Computed values

1. orthorhombic (Pca2_1) ZrO2(001) ferroelectric capacitor with W-terminated WN(0001) electrodes at zero bias, 8 cation planes thick, NiAs-type WN strained to fit the film, abrupt single-domain model, polarization counted from cubic fluorite: PBEsol on r2SCAN+rVV10 geometries (remark: the same calculation in r2SCAN+rVV10 missed its lab check; the electrode is strained by up to 6.8%; includes any change in the interface's bonding) ΔφBn on switching P from pointing toward the electrode to pointing away from it -0.20 eV
2. the aqueous cleavage of the Si-N bond of SiF3-N(SiH3)2 (a cluster model of silicon nitride) by acid hydrolysis with H3O⁺, 6 further explicit waters, etchant at 1 mol/L, associative path: ωB97M-V/SMD//B3LYP-D4 (remark: this method missed its lab check; probably too high, as the hydronium must stay beside the bond) electronic energy of the pre-reaction complex with respect to the separated reactants -27.6 kJ/mol, electronic energy of the Si–O bond-forming first transition state with respect to the separated reactants -23.9 kJ/mol, ΔE_elec of the first intermediate (adduct) vs. separated reactants -48.9 kJ/mol, electronic energy change from the isolated reactants to transition state 2 (hydrogen transfer) -44.3 kJ/mol, electronic energy of the second intermediate (adduct) relative to the isolated reactants -53.7 kJ/mol, ΔE(TS3, H transfer) relative to isolated reactants -30.0 kJ/mol
3. glassy SnO2, reaction Sn-O + CH3OH → Sn-OCH3 + H-O of one molecule with one Sn-O bond, at one 1.93 Å bond picked for a low transition state, with the attacked Sn bonded to 5 O, and the leaving O to 2 Sn at an angle of 141° to the bond: PBE0-D3(BJ) on r2SCAN+rVV10 geometries (remark: a learned potential made the glass) calculated zone-centre energy gap of the cell prior to the molecule's arrival 3.08 eV, calculated Γ-point band gap of the supercell in the pre-reaction complex 3.27 eV
4. Si-Si scission by HF2⁻(aq) (Si model cluster: SiF3-SiH2SiH3), 3 further explicit waters, etchant at 1 mol/L, associative path: PBE0-D3(BJ)/SMD//B3LYP-D4 (remark: this method missed its lab check; the change with temperature is unreliable) log10 of the Eyring rate constant per bond (s⁻¹) at 80 °C and 1 M etchant 3.8
5. amorphous In-Ga-Zn-O (In:Ga:Zn = 4:2:3), Ga atom (bonded to 5 O; 3.76 Å from the defect) at an O vacancy holding one H (charge -1; as H on metal; the missing O was bonded to 2 In and 1 Ga; nearest metals In at 1.8 Å, In at 1.8 Å, Ga at 2.1 Å, In at 3.1 Å and Ga at 3.2 Å): HSE06 on r2SCAN geometries (remark: such values missed their lab check; a learned potential made the glass; it may ionize in a larger cell; metals trap two of the electrons, and in HSE06 such forms are almost never as stable as charge +1) ⁷¹Ga quadrupolar coupling constant C_Q -18.7 MHz
6. monoclinic hafnium(IV) oxide [P21/c], Rh(i), charge 0, spin 1/2, about C1 symmetry, nucleus: Hf with 7 O at 2.13 to 2.26 Å and 1 Rh at 2.46 Å, 2.46 Å from the atom with the most spin: DD-PBE0 on HSE06 geometries (remark: this charge is never the stable one) Voronoi spin population of the atom -0.021 electrons
7. α-aluminum(III) oxide, F(O)-Y(Al) complex, charge 0, spin 1/2, about C1 symmetry, nucleus: F with 2 Al at 1.72 to 1.86 Å and 1 Y at 2.12 Å, part of the defect, 2.12 Å from the atom with the most spin: PBEsol on HSE06 geometries (remark: this charge is never the stable one; in a test radical the isotropic part was over 25% off the all-electron value) Fermi contact hyperfine constant for ¹⁹F 538 MHz, axial component b of the fluorine-19 hyperfine interaction (A∥ = a_iso + 2b) 77.7 MHz
8. SiO2(101) (α-cristobalite, 4.9 Cl/nm²), etch step (*O)3SiCl + HF(g) → (*O)2SiClF + *OH (HF breaking the Si-O back bond), 1.63 nm² cell: r2SCAN+rVV10 (remark: this method missed its lab check on barriers) activation barrier relative to the adsorbed reactants 1.26 eV, ΔE‡ measured from the separated reactants 0.97 eV, reverse activation barrier 0.49 eV, Ea,overall (largest value of later-state energy minus earlier-state energy) 1.26 eV